Calculated properties

At the r²SCAN+rVV10 level, polar orthorhombic (Pca21) HfO2 with Y on 3.12% of the cation sites and H on 1.56% of the anion sites (stress-free, one quasi-random Hf31YO63H cell) shows an effective coordination number (ECN) of H of 3.0 and an average first-shell bond length of H of 2.132 Å.